Calculated properties

| compound | system | method | remark | net per-cycle Al growth at 100 °C [atoms/nm²] | net per-cycle Cu growth at 100 °C [atoms/nm²] |
|---|---|---|---|---|---|
| thermal ALD of CuAl on Al/Cu-terminated η2-CuAl(001) (axes b < c < a) from Cu(hfac)2, then Al(C2H5)3 | doses: 10 Pa for 2 s then 100 Pa for 10 s, with 5 s purges, hfac: hexafluoroacetylacetonate | a mean-field microkinetic model on RPBE//rev-vdW-DF2 (worse than guessing on published processes) | this model missed its lab check; the precursor already loosens a ligand as it lands; the model has no sink for the precursor's carbon, so any that stays limits growth; saturation is unsure, as dense layers rebuild the surface; no growth of CuAl, with solid Al2O3 favoured; that may be false, as this functional puts deposition too far uphill | 0.00 | 0.00 |